Simulation summary

PET-OMat-S (machine-learned potential) predicts that SnGa₂ZnSr (Imm2, No. 44) has a heat of formation of -0.38 eV atom⁻¹.